Computed values

We ran PBE on Mn3 S2 Se1 [I-4m2] (under biaxial strain of -3.6% in the (001) plane) (remark: not the ground state) and found that its total magnetic moment per atom is 2.46 Bohr magnetons per atom.
We ran optB88-vdW on Co3 Fe3 Pt2 [Pmmm] and found that its total magnetic moment per atom is 1.76 Bohr magnetons per atom.